Ba2Mn(OH)6 (space group P21/c) by r²SCAN+U and HSE06 -> strongest infrared line 3715 cm-1, strongest infrared line's intensity 610 km/mol, total infrared intensity 6567 km/mol, highest polar longitudinal frequency 3724 cm-1
BaEr2Se4 (space group Pnma) by r²SCAN+rVV10 and r²SCAN -> strongest infrared line 130 cm-1, strongest infrared line's intensity 277 km/mol, total infrared intensity 1704 km/mol, highest polar longitudinal frequency 221 cm-1
Mg2InPN4 (space group Pmn21) by r2SCAN -> strongest infrared line 815 cm-1, strongest infrared line's intensity 1596 km/mol, total infrared intensity 7945 km/mol, highest polar longitudinal frequency 980 cm-1
CoBr2·2H2O (space group C2/m) by r²SCAN+U+rVV10 and PBEsol+U -> strongest infrared line 3576 cm-1, strongest infrared line's intensity 3553 km/mol, total infrared intensity 7577 km/mol, highest polar longitudinal frequency 3631 cm-1